CoIn8 in P-62m by LDA -> DOS within ~0.2 eV of E<sub>F</sub> 0.484 states/eV per atom
ScHf<sub>2</sub>Al<sub>3</sub> in Imma by PET-OMAD-S (machine-learned potential) -> Voigt–Reuss–Hill shear modulus 55.59 GPa, aggregate Young's modulus Y (VRH) 139.8 GPa, maximum zone-centre phonon frequency ω<sub>max</sub> of the modelled cell 319.6 1/cm, Poisson's ratio from the Hill-averaged bulk and shear moduli 0.258, aggregate compressional wave velocity V<sub>P</sub> 4.857 km/s, transverse elastic wave velocity in the polycrystal 2.775 km/s
Au<sub>6</sub>Zn<sub>8</sub>Ga in R-3 by GAM (remark: doubtful: it includes the strain energy of another functional's geometry) -> ΔH<sub>f</sub> 0.0 eV atom⁻¹
Ti<sub>2</sub>SnPtS<sub>8</sub> in P3m1, neutral Sn-on-S antisite defect (site 5 of 8), calculated in a cell of 36 atoms by LDA -> net spin magnetic moment per cell 0.001 μ_B, maximum site-projected spin moment 0.001 μ_B
Cu<sub>2</sub>HgSiSSe<sub>3</sub> (010) surface in Cm, thickness t = 8.0 Å by MS-PBEl -> IP 5.5 eV
SrFeB (100) surface in P4/nmm, thickness t = 7.4 Å by r2SCAN -> theoretical energy gap 0.0 eV
Ti<sub>2</sub>VSi<sub>3</sub> in Amm2, neutral missing Si atom (site 2 of 3), 36-atom supercell, elemental reference states by PET-OMat-S (machine-learned potential) -> energy of formation 1.6 eV
RhAu<sub>2</sub>Zn<sub>3</sub> in P4/mmm by r2SCAN -> DOS within ~0.4 eV of E<sub>F</sub> 0.252 states/eV per atom, Voigt–Reuss–Hill shear modulus 40.23 GPa, aggregate Young's modulus Y (VRH) 110.7 GPa, second-order elastic constant C<sub>11</sub> 185.6 GPa, second-order elastic constant C<sub>12</sub> 133.4 GPa, second-order elastic constant C<sub>13</sub> 131.9 GPa
Zr<sub>2</sub>TiCu (110) surface in P4/mmm, thickness t = 8.7 Å by PBEsol -> DOS within ~0.2 eV of E<sub>F</sub> 1.353 states/eV per atom
Mo6CoAg in Pm-3 by r2SCAN -> DOS within ~0.4 eV of E<sub>F</sub> 0.840 states/eV per atom, spin polarization around the Fermi energy -15.16 %, maximum site-projected spin moment 1.729 μ_B
Ca<sub>6</sub>Zn<sub>5</sub>Ga (010) surface in Cmmm, thickness t = 15.3 Å by SG4 (remark: doubtful: it includes the strain energy of another functional's geometry) -> surface energy per unit area 0.8 J/m²
SrCu<sub>2</sub>Sn in P6<sub>3</sub>/mmc by PET-OMAD-S (machine-learned potential) -> Voigt–Reuss–Hill shear modulus 27.75 GPa, aggregate Young's modulus Y (VRH) 70.13 GPa, second-order elastic constant C<sub>11</sub> 134.6 GPa, second-order elastic constant C<sub>12</sub> 55.11 GPa, second-order elastic constant C<sub>13</sub> 12.83 GPa, second-order elastic constant C<sub>33</sub> 63.32 GPa
NiB in Pnma by BEEF-vdW (remark: doubtful: it includes the strain energy of another functional's geometry) -> ΔH<sub>f</sub> -0.2 eV atom⁻¹ [experiment: NiB (orthorhombic, Cmcm): formation enthalpy -46.4 kJ/mol (298 K)]
ScHf3Pt2 in Pmc21, (110) surface, 7.9 Å film by r2SCAN+SOC -> work function Φ 3.3 eV
NaLi<sub>3</sub>Ti<sub>4</sub>Ir<sub>4</sub>Sn<sub>4</sub> in P-43m by SCAN+rVV10 -> direction-averaged hole mass m<sub>h</sub> (harmonic mean) 0.777 m0, median energy of optical excitations 3.356 eV
TaPtCu<sub>4</sub> in F-43m, Ni-on-Cu substitution, 6.25% Ni doping by r2SCAN+SOC (remark: doubtful: the average over energy may be far from the value at the Fermi level itself, and can even change the other way) -> DOS within ~0.4 eV of E<sub>F</sub> 0.449 states/eV per atom
Ti2Pd2GaBi in I-42d by PET-OMat-S (machine-learned potential) -> second-order elastic constant C<sub>44</sub> 51.74 GPa, Poisson's ratio from the Hill-averaged bulk and shear moduli 0.321, aggregate compressional wave velocity V<sub>P</sub> 4.513 km/s, transverse elastic wave velocity in the polycrystal 2.316 km/s, Debye temperature derived from elastic moduli 286.6 K
MnFeRhSi in F-43m by PET-OMat-S (machine-learned potential) -> atomic volume 12 Å^3/atom
Co<sub>2</sub>PdAl<sub>3</sub> (110) surface in P4/mmm, thickness t = 7.9 Å by HSE06 (remark: doubtful: it includes the strain energy of another functional's geometry) -> surface energy per unit area 1.5 J/m²
K2Zn3O4 in C2/c, N substituting for O (site 1 of 2), 1 in 16 by PBEsol -> theoretical largest spacing between adjacent energy levels near the Fermi level 1.045 eV, theoretical gap between the highest occupied and lowest unoccupied levels 0.212 eV
NbWMo<sub>2</sub>C<sub>2</sub> in P2<sub>1</sub> by SOGGA -> DOS within ~0.4 eV of E<sub>F</sub> 0.498 states/eV per atom
BeHg<sub>4</sub>Se<sub>5</sub> in I-4 by WC -> ΔH<sub>f</sub> -0.3 eV atom⁻¹
Cs<sub>2</sub>UO<sub>4</sub> (100) surface in I4/mmm, thickness t = 8.7 Å by PBEsol -> surface energy per unit area 0.5 J/m²
SiN2 in Pa-3, Zn substituting for Si, 1 in 16 by r2SCAN+rVV10 -> substitution energy E<sub>sub</sub> 5.6 eV